Simulation summary

Compound	System	Theory	Remark	Result
(100) face of palladium with one molybdenum atom incorporated substitutionally in its first atomic layer	-	RPBE on rescaled rev-vdW-DF2 geometries	the same calculation in rev-vdW-DF2 missed its lab check on pure metals	E$_f$(Mo_Pd) with respect to solid Mo and Pd -0.17 eV; ΔE$_{seg}$ (this site minus the equivalent site at 3.9 Å depth) 0.98 eV
one As-for-Al substitution 4.7 Å deep in θ-CuAl$_2$(001) with Al termination	-	BEEF-vdW on rescaled rev-vdW-DF2 geometries	the same calculation in rev-vdW-DF2 missed its lab check on pure metals	reaction energy of As-for-Al substitution by AsH$_3$ gas, with 3/2 H$_2$(g) and solid Al as by-products -0.11 eV
As in place of one Si atom 0.4 Å below the Si-terminated NbSi2(10-12) surface	-	BEEF-vdW on rescaled rev-vdW-DF2 geometries	the same calculation in rev-vdW-DF2 missed its lab check on pure metals	reaction energy of As-for-Si substitution by AsH$_3$ gas, with 3/2 H$_2$(g) and solid Si as by-products -1.56 eV; ΔE$_{seg}$ (this site minus the equivalent site at 4.1 Å depth) -1.22 eV
N-terminated (10$\bar{1}$1) surface of epsilon-phase TaN containing one Br-on-Ta point defect at a depth of 3.7 Å	Br relaxes off the site	BEEF-vdW on rescaled rev-vdW-DF2 geometries	the same calculation in rev-vdW-DF2 missed its lab check on pure metals; metastable, as a structure with a displaced host atom lies over 1 eV lower	energy to replace one tantalum atom with bromine, referred to gaseous HBr less half a molecule of H$_2$ and to solid tantalum 8.92 eV
Al substituting for one Co atom in the top layer of Co/Si-terminated CoSi$_2$(110)	-	rev-vdW-DF2	this method missed its lab check on pure metals	E$_f$(Al_Co) vs. solid Al and FM bulk Co 0.60 eV; ΔE$_{seg}$ (this site minus the equivalent site at 3.8 Å depth) -1.77 eV
substitutional Nb at the Ti site 4.7 Å below the Si-terminated C54-TiSi$_2$(111) surface	axes a < b < c	RPBE on rescaled rev-vdW-DF2 geometries	the same calculation in rev-vdW-DF2 missed its lab check on pure metals; the clean surface is partly reconstructed; run without spin, though it may be magnetic	E$_f$(Nb_Ti) with respect to solid Nb and Ti 0.00 eV
substitutional antimony impurity on a host site 2.3 Å below the stepped (10$\bar{1}$5) face of ruthenium	-	BEEF-vdW on rescaled rev-vdW-DF2 geometries	the same calculation in rev-vdW-DF2 missed its lab check on pure metals	reaction energy of Sb-for-Ru substitution by SbH$_3$ gas, with 3/2 H$_2$(g) and solid Ru as by-products -0.79 eV; ΔE$_{seg}$ (this site minus the equivalent site at 3.9 Å depth) -0.19 eV
Ru substituting for Mo in amorphous MoN	mean over sites	r²SCAN	not checked against measurements; a learned potential made the glass	site-substitution energy against elemental bulk Ru and Mo 1.27 eV